Computed values

RbCaVI2Cl4 in C2, spins alternating (001) planes / r²SCAN / largest spin moment on one atom: 1.886 μB
AgCrP2S6 in P2/c / HSE03 (remark: not the ground state) / largest spin moment on one atom: 3.043 μB
ordered CrSeCl0.5I0.5 in Pmm2, +3% biaxial strain in the (001) plane, other dimensions held / MVS / largest spin moment on one atom: 3.306 μB
Ag2CrSe2F in Pmmn, spins alternating (010) planes / r²SCAN / largest spin moment on one atom: 3.093 μB / energy relative to the ferromagnetic start: 51.63 meV per Cr atom
FeMg6O2S6 in I4/mmm / r²SCAN / largest spin moment on one atom: 1.966 μB
Ag2Mn2NiO6 in R3, at 2 GPa / GGA-PBEsol / largest spin moment on one atom: 2.667 μB
VO2 in Pbcn / HSE / largest spin moment on one atom: 1.052 μB
zircon-type GdO4V, +1.5% biaxial strain in the (100) plane / mTASK / largest spin moment on one atom: 6.778 μB
AlFeRuZr in F-43m / r²SCAN / largest spin moment on one atom: 1.240 μB
FeGe2Nb in Pmmn, spins parallel / rev-vdW-DF2 / largest spin moment on one atom: 2.456 μB
O in P4_2/mnm, at 4.5 GPa / LDA+SOC / largest spin moment on one atom: 0.797 μB / largest orbital moment on one atom, in size: 0.001 μB
TeV in Cmcm, +1.2% uniaxial strain along [100] / LDA / largest spin moment on one atom: 2.321 μB
Mn4RuZr5 in P4/mmm, on the lattice of Nb5Mn4Ru / LDA / largest spin moment on one atom: 0.000 μB
CGd2N2O2 in P-3m1 / PBEsol+SOC / largest spin moment on one atom: 6.738 μB / largest orbital moment on one atom, in size: 0.015 μB
Bi3CrNbO9 in P2_1 / r²SCAN / largest spin moment on one atom: 2.100 μB
FeGeO2 in P4/nmm / HSE (remark: not the ground state) / largest spin moment on one atom: 3.672 μB
CuNdNi4 in Cmmm, +1.5% biaxial strain in the (001) plane, other dimensions held / GGA-PBEsol / largest spin moment on one atom: 2.949 μB / mean in-plane stress, positive in tension: 4.804 GPa
O9V4 in Pnma, +1.5% uniaxial strain along [010] / HISS / largest spin moment on one atom: 0.833 μB / energy relative to the unstrained cell: 2.333 meV/atom / uniaxial stress, positive in tension: 4.276 GPa
Np4O4IBr3 in I4mm / LDA+U / largest spin moment on one atom: 4.021 μB
AcClFeO6 in P312 / HSE12 / largest spin moment on one atom: 1.953 μB
OsF2I2 in Cmmm / rVV10 (remark: doubtful: the result may have an error that comes from the set-up or the analysis) / largest spin moment on one atom: 0.956 μB
Bi2ClGdO4 in P4/mmm, -2% biaxial strain in the (001) plane / HSE / largest spin moment on one atom: 6.894 μB / energy relative to the unstrained cell: 10.87 meV/atom / mean in-plane stress, positive in tension: -5.217 GPa
Ba2FeNPt in P4/mmm, at 4 GPa / r²SCAN (remark: doubtful: differences from other cells or methods may come from unequal k-meshes, smearings or other settings) / largest spin moment on one atom: 2.364 μB
As2CoLiO7 in C2 / PBE+U / largest spin moment on one atom: 3.120 μB